Fe5Ir3 (space group Cmmm) was studied in r²SCAN, where its density equals 13.46 g/cm³, its energy above competing phases equals 11 meV/atom, its cohesive energy equals 5.76 eV/atom and its states at Fermi level equals 0.30 per eV per atom.

Within r²SCAN, VCo4Ga3 (space group I4/mmm) is found to have a density of 8.77 g/cm³, an energy above competing phases of 5 meV/atom, a cohesive energy of 4.26 eV/atom and a states at Fermi level of 0.48 per eV per atom.

Within r²SCAN, In2Si2O7 (space group P21/c) is found to have a density of 5.05 g/cm³, an energy above competing phases of -21 meV/atom and a cohesive energy of 5.58 eV/atom. Measurements on In2Si2O7 (C2/m) find a density of 5112 kg/m³.

TiW4 (space group C2/m) was studied in r²SCAN, where its density equals 16.40 g/cm³, its energy above competing phases equals 28 meV/atom, its cohesive energy equals 7.37 eV/atom and its states at Fermi level equals 0.55 per eV per atom.

Within r²SCAN, Ag3Al (space group Pm-3m) is found to have a density of 8.74 g/cm³, an energy above competing phases of 42 meV/atom, a cohesive energy of 3.07 eV/atom and a states at Fermi level of 0.28 per eV per atom. As measured, Ag3Al (Mn type (cP20), P4332) has a density of 8.7 g/cm³.

Within r²SCAN, LaSi2 (lanthanum disilicide) (space group P6/mmm) is found to have a density of 4.98 g/cm³, an energy above competing phases of 33 meV/atom, a cohesive energy of 5.09 eV/atom and a states at Fermi level of 0.69 per eV per atom. In experiments on LaSi2 (tetragonal, ThSi2 type, I41/amd), the density is 5 g/cm³.

Sc2MgGa2 (space group P4/mbm) was studied in r²SCAN, where its density equals 4.24 g/cm³, its energy above competing phases equals -8 meV/atom, its cohesive energy equals 3.66 eV/atom and its states at Fermi level equals 0.60 per eV per atom.

Y5Pb3 (space group P63/mcm) was studied in r²SCAN, where its density equals 7.52 g/cm³, its energy above competing phases equals -73 meV/atom, its cohesive energy equals 4.38 eV/atom and its states at Fermi level equals 0.50 per eV per atom.

Within r²SCAN+rVV10, La2SnSe (space group R-3m) is found to have a density of 6.17 g/cm³, an energy above competing phases of 43 meV/atom, a cohesive energy of 5.23 eV/atom and a states at Fermi level of 0.30 per eV per atom.

Hf3CoSi3 (space group C2/m) was studied in r²SCAN, where its density equals 10.16 g/cm³, its energy above competing phases equals 1 meV/atom, its cohesive energy equals 6.28 eV/atom and its states at Fermi level equals 0.35 per eV per atom.

Sc6Os7Al16 (space group Fm-3m) was studied in r²SCAN, where its density equals 7.18 g/cm³, its energy above competing phases equals 3 meV/atom, its cohesive energy equals 5.43 eV/atom and its states at Fermi level equals 0.44 per eV per atom.

Mo4FeB3 (space group I4/mcm) was studied in r²SCAN, where its density equals 8.80 g/cm³, its energy above competing phases equals 24 meV/atom, its cohesive energy equals 6.11 eV/atom and its states at Fermi level equals 0.47 per eV per atom.